{"compound": "a Ga dangling bond (backed by three N) near the interface of SiO2 on the polar faces of GaN", "system": "0.7 Å into the GaN from interface 1, the Ga face, (0001), of GaN against SiO2, total charge 0, reaction: Ga• + H2S → Ga-SH + H", "method": "r2SCAN", "remark": "one path at one site in one model; a route with other bond changes is lower; the released atom ends up bonded, not free; more than one step, with one saddle converged; not checked against measurements", "forward barrier [eV]": 1.50, "reverse barrier [eV]": 0.82}
{"compound": "C on O's site with added H near the interface of amorphous HfO2 on amorphous InGa3Zn2O8", "system": "0.1 Å into the amorphous HfO2 from interface 1", "method": "HSE06", "remark": "one site in one model; one charge is only metastable; includes a wider rearrangement of the stack; its depth differs with its charge; this method missed its lab check", "transition level above valence band of amorphous InGa3Zn2O8 (+5/+4) [eV]": 4.37, "transition level above valence band of amorphous InGa3Zn2O8 (+1/0) [eV]": 4.52}